With HSE06, we obtain for TlErSe2 (R-3m) an undoped electrical conductivity over relaxation time at 900 K of 0.00037 ×10¹⁸ per Ω m s.
With r2SCAN with spin–orbit coupling, we obtain for low-temperature monoclinic BaBiO₃ (P2₁/c) (remark: The undoped crystal's own electrons and holes change the coefficient by 10 μV/K or more up to 10¹⁸ per cm³ at 300 K, up to 10²⁰ at 600 K and up to 10²⁰ at 900 K, and the second set's often at heavier doping and lower temperature too. Those values, of which some even have their sign reversed, hang on the gap, and on giving electrons and holes the same relaxation time. r2SCAN usually makes a gap too narrow. HSE06 gives these bands a gap of 0.60 eV) an undoped electrical conductivity over relaxation time at 300 K of 0.044 ×10¹⁸ per Ω m s, an undoped electrical conductivity over relaxation time at 600 K of 1.1 ×10¹⁸ per Ω m s and an undoped electrical conductivity over relaxation time at 900 K of 4.0 ×10¹⁸ per Ω m s.